Co5Al3 (Im-3m); hybrid DFT (HSE06); net spin moment: 0.92 Bohr magnetons per atom
MnGe (P6/mmm), in the MnSn lattice; HISS; net spin moment: 2.10 Bohr magnetons per atom; vs experimental value: unstrained MnGe (B20, P213): saturation moment per atom = 0.95 μB (in a saturating field, 5 K, approximate; field-induced technical saturation above about 13 T, helimagnet, magnetization curves)
VWS2Te2 (P3m1), in the NbWS2Te2 lattice; vdW-DF-cx+SOC; net spin moment: 0.12 Bohr magnetons per atom
TaRuFe4 (F-43m); PBEsol+SOC; net spin moment: 1.25 Bohr magnetons per atom